Simulation summary

HMnOI (Pmc2<sub>1</sub>), -1% equibiaxial strain in (010) | r²SCAN | magnetic moment per atom 0.00 Bohr magnetons per atom
HfZr3STe7 (P3m1), +0.8% biaxial strain in the (0001) plane | r²SCAN+D3(BJ) | relative change in the (0001) interplanar spacing -0.405 %
TiNbSe2Te2 (P3m1), on the lattice of HfNbSe2Te2 | r²SCAN+rVV10 | DOS near E<sub>F</sub> (about ±0.2 eV) 0.597 states/eV per atom
C2H6N10O2 (P-1), at 1.5 GPa | r²SCAN+D3(BJ) (remark: doubtful: two programs disagree under rVV10) | conduction-band effective mass 3.17 m0
H4PbPCl3 (R3) | SCAN+rVV10 | conduction-band effective mass 0.38 m0
Li<sub>6</sub>PO<sub>5</sub>I (F-43m), +1% equibiaxial strain in (001) | G0W0+BSE | binding energy E<sub>b</sub> of the lowest-energy direct exciton 0.750 eV | energy of the lowest optically active exciton 7.582 eV | refractive index n at 589 nm with electron-hole interaction 1.758
MnCo<sub>2</sub>Tl<sub>3</sub> (P4/mmm) | PBEsol+SOC | magnetic moment per atom 0.79 Bohr magnetons per atom
Sc<sub>4</sub>Si<sub>3</sub>GeO<sub>14</sub> (R-3m) | GW (G0W0@PBE) | calculated electronic band gap 6.01 eV
Mn<sub>2</sub>NiGaN (P4/mmm) | HSE | magnetic moment per atom 1.28 Bohr magnetons per atom
Ta4VPd (Amm2) | SOGGA | DOS near E<sub>F</sub> (about ±0.2 eV) 0.890 states/eV per atom
Rb<sub>2</sub>Al<sub>2</sub>BiAsH<sub>2</sub> (Pm), under uniaxial strain of -1.6% in the [010] direction | HSE | first-shell Al bond distance (max.) 1.661 Å | average lateral strain 0.401 %
C2Cl4N3P (Cmcm), +0.5% biaxial strain in the (001) plane | rev-vdW-DF2 | cell volume per atom 19.4 Å3/atom
Ti<sub>4</sub>O<sub>5</sub> (I4/m), -2% equibiaxial strain in (100) | MS-B86bl | cell volume per atom 10.1 Å3/atom
Mn<sub>2</sub>Fe<sub>5</sub>Al (I4/mmm) | HSE12 (remark: doubtful: it relaxed to a cell whose proportions differ from the given one's by over 8%) | DOS near E<sub>F</sub> (about ±0.2 eV) 0.300 states/eV per atom | spin polarisation in the vicinity of the Fermi level -21.11 % | maximum local spin moment 4.152 Bohr magnetons
MgZn5Se2Te4 (P3m1) | GGA-PBEsol | cell volume per atom 26.8 Å3/atom
K<sub>2</sub>SnBr<sub>6</sub> (I4/m) | GGA-PBEsol | cell volume per atom 32.1 Å3/atom